ZrMn3Zn9 [C2/m] | r2SCAN | largest spin moment within a sphere: 3.62 μB
Ce<sub>2</sub>HfK<sub>3</sub>S<sub>6</sub> [#12] | r²SCAN+rVV10 | largest spin moment within a sphere: 1.03 μB
Ag<sub>4</sub>Au<sub>4</sub>Mn [#139] | r2SCAN | largest spin moment within a sphere: 4.35 μB
PaTe<sub>8</sub>Tl<sub>4</sub>Y<sub>3</sub> [#166] | r²SCAN+rVV10 | largest spin moment within a sphere: 1.47 μB
BaCuF<sub>7</sub>Mg [#14] | r2SCAN | largest spin moment within a sphere: 1.22 μB | best other order less best altermagnet: -1.0 meV per magnetic atom
Cd<sub>2</sub>IrLi<sub>3</sub>O<sub>6</sub> [#12] | r2SCAN | largest spin moment within a sphere: 0.87 μB
V6PtSb [Pm-3] | r2SCAN | largest spin moment within a sphere: 0.86 μB
AsCCoNa<sub>3</sub>O<sub>7</sub> [#4] | r²SCAN+U | largest spin moment within a sphere: 2.60 μB | best other order less best altermagnet: -2.5 meV per magnetic atom